DFT results

With r²SCAN, we obtain for Ag4ScKO4 (I-4m2) (at 5 GPa) a volume of 14.5 Å³/atom.
Calculations on Al2B2N3Sb (Amm2) with PET-OMAD-S (machine-learned potential) yield a volume of 14.2 Å³/atom.
Calculations on CuScTe2 (P3m1) with SevenNet-l3i5 (machine-learned potential) yield a lowest optical phonon at the zone centre (negative if imaginary) of 60.28 cm⁻¹.
Calculations on AlTi3C2 MAX phase with MACE-MPA-0 (machine-learned potential) yield a volume of 12.7 Å³/atom.
With GGA-PBEsol, we obtain for TiSnPb2O6 (P4/mmm) (remark: doubtful: it includes the strain energy of another functional's geometry) a formation energy of -1.88 eV/atom.
Calculations on BN (P-6m2) (atoms initially in the WC-type arrangement) with LDA (VWN) yield a density of states within about 0.2 eV of the Fermi level of 0.218 states/eV per atom and a mean Fermi velocity of 8.631 10⁵ m/s.
With GGA-PBEsol, we obtain for Ni3Fe (R-3m) (-1% uniaxial strain along [11-20]) a lattice constant c of 24.23 Å, a density of 9.169 g/cm³, a mean distance to the nearest neighbour of 2.433 Å, a shortest distance from Fe to its first shell of neighbours of 2.433 Å, a longest distance from Fe to its first shell of neighbours of 2.464 Å and a mean transverse strain of 0.293 %.
With HSE03, we obtain for FeAgO2 (Cmcm) a magnetic moment of 0.00 μB/atom.
Calculations on Au3Ag3Ga2 (P-6m2) (on the lattice of Au3Ag3Sn2) with PBE+D3 yield a density of states within about 0.2 eV of the Fermi level of 0.403 states/eV per atom.
With GGA-PBE, we obtain for tetragonal YC2 (I4/mmm) a density of states within about 0.2 eV of the Fermi level of 0.264 states/eV per atom and a mean Fermi velocity of 9.185 10⁵ m/s.
Calculations on YTaC2 (R-3m) with GGA-PBEsol yield a calculated band gap of 0.00 eV.
Calculations on ZrTa3N4 (R-3m) (at 2 GPa) with GGA-PBE yield a lattice constant a of 3.151 Å, a lattice constant c of 30.77 Å, a density of 12.99 g/cm³, a mean distance to the nearest neighbour of 2.208 Å and a mean distance from the Ta site to its 6 nearest neighbours of 2.206 Å.
With HSE06, we obtain for a sheet of H2FeO2 (+0.5% biaxial strain in its plane) an electron affinity of 1.07 eV.
Calculations on AlCuNi (F-43m) (fixed PtCuAl cell) with LDA yield a magnetic moment of 0.00 μB/atom.
Calculations on a 2D form of Sb2SeTe2 (+3% uniaxial strain along the shortest lattice vector) with GGA-PBEsol yield a hole mass (harmonic mean over directions) of 0.396 m_e.
With GGA-PBEsol, we obtain for SnGeSi (Imm2) (ε_biax = -0.8% in the (100) plane) a density of states within about 0.2 eV of the Fermi level of 0.075 states/eV per atom, an energy relative to the unstrained cell of 1.362 meV/atom and a mean in-plane stress, positive in tension of -1.056 GPa.
With GGA-PBE, we obtain for Nb2CN (C2/m) a volume of 11.1 Å³/atom.
With PBE+D3(BJ), we obtain for W4S5Se3 (P3m1) a volume of 18.3 Å³/atom.
With PBE+U, we obtain for Ti3MnO7 (P21/m) a formation energy of -3.22 eV/atom.
Calculations on GaB2N2P (P3m1) with r²SCAN yield a hole mass (harmonic mean over directions) of 0.363 m_e, a shear modulus (Hill average) of 115.5 GPa, a Young's modulus (Hill average) of 293.4 GPa, an elastic constant C11 of 333.4 GPa and an elastic constant C12 of 194.1 GPa.
With r²SCAN, we obtain for Pb2Th (P4/nmm) a density of 11.45 g/cm³, a mean distance to the nearest neighbour of 3.244 Å, a lattice constant a of 4.614 Å, a lattice constant c of 8.806 Å and a mean distance from the Pb site to its first shell of neighbours of 3.346 Å.
With GGA-PBE, we obtain for HfTi4N5 (Immm) (at 12 GPa) a calculated band gap of 0.00 eV.
Calculations on Sc4YN5 (R-3m) (ε_biax = +1.6% in the (10-10) plane) with GGA-PBEsol yield a volume of 12.0 Å³/atom.
With GGA-PBEsol, we obtain for HfZr3O8 (I-42m) a volume of 11.0 Å³/atom.